We ran r2SCAN+rVV10 on NiRb$_{2}$As$_{2}$ in Cmcm, No. 63 and found that its Rb 4p orbital occupancy per atom is 6.0, its centre of gravity of the occupied Rb 4p states with respect to the top of the valence band is -12.64 eV, its Ni 3d orbital occupancy per atom is 8.9, its centre of gravity of the occupied Ni 3d states with respect to the top of the valence band is -1.39 eV, its As 4s orbital occupancy per atom is 1.7 and its centre of gravity of the occupied As 4s states with respect to the top of the valence band is -10.89 eV.

When LaCaBa$_{2}$S$_{4}$ in P2/m, No. 10 is calculated with r2SCAN+rVV10, the Ba 5p orbital occupancy per atom is 6.0, the Ba 5p-band center vs. E$_{F}$ (occupied states) is -14.27 eV, the La 5d orbital occupancy per atom is 2.0, the La 4f orbital occupancy per atom is 0.2, the La 4f-band center vs. E$_{F}$ (occupied states) is -3.50 eV and the S 3p orbital occupancy per atom is 5.2.

We ran r2SCAN+rVV10 on C$_{14}$H$_{32}$I$_{4}$P$_{2}$Se$_{2}$ in P$\bar{1}$, No. 2 and found that its C 2p orbital occupancy per atom is 3.3, its H 1s orbital occupancy per atom is 0.7, its centre of gravity of the occupied H 1s states with respect to the top of the valence band is -5.28 eV, its P 3p orbital occupancy per atom is 2.7, its Se 4p orbital occupancy per atom is 4.4 and its centre of gravity of the occupied Se 4p states with respect to the top of the valence band is -2.14 eV.

When CsSbS$_{2}$O$_{8}$ in P2$_{1}$2$_{1}$2$_{1}$, No. 19 is calculated with r²SCAN, the Cs 5p orbital occupancy per atom is 6.0, the centre of gravity of the occupied Cs 5p states with respect to the top of the valence band is -5.40 eV, the Sb 5s orbital occupancy per atom is 1.7, the centre of gravity of the occupied Sb 5s states with respect to the top of the valence band is -5.71 eV, the Sb 5p orbital occupancy per atom is 1.4 and the centre of gravity of the occupied Sb 5p states with respect to the top of the valence band is -4.48 eV.

When Ni$_{4}$CdCs$_{5}$F$_{15}$ in P6$_{3}$/mmc, No. 194 is calculated with r2SCAN+U, the Cs 5p orbital occupancy per atom is 6.0, the centre of gravity of the occupied Cs 5p states with respect to the top of the valence band is -5.34 eV, the Cd 4d orbital occupancy per atom is 10, the centre of gravity of the occupied Cd 4d states with respect to the top of the valence band is -5.74 eV, the Ni 3d orbital occupancy per atom is 8.2 and the centre of gravity of the occupied Ni 3d states with respect to the top of the valence band is -1.64 eV.

We ran r²SCAN on MgCeSbN in P4/nmm, No. 129 and found that its Sb 5p orbital occupancy per atom is 4.4, its centre of gravity of the occupied Sb 5p states with respect to the top of the valence band is -2.18 eV, its N 2p orbital occupancy per atom is 3.7 and its centre of gravity of the occupied N 2p states with respect to the top of the valence band is -2.57 eV.

When U$_{4}$C$_{2}$N in R$\bar{3}$m, No. 166 is calculated with r²SCAN, the U 6d orbital occupancy per atom is 2.3, the U 6d-band center vs. E$_{F}$ (occupied states) is -2.89 eV, the U 5f orbital occupancy per atom is 2.9, the U 5f-band center vs. E$_{F}$ (occupied states) is -1.00 eV, the C 2p orbital occupancy per atom is 2.9 and the C 2p-band center vs. E$_{F}$ (occupied states) is -2.36 eV.

When Sr2PtZn7 in P-4m2 is calculated with r²SCAN, the Pt 5d orbital occupancy per atom is 9.4, the Pt 5d-band center vs. E$_{F}$ (occupied states) is -3.05 eV, the Zn 3d orbital occupancy per atom is 10 and the Zn 3d-band center vs. E$_{F}$ (occupied states) is -7.39 eV.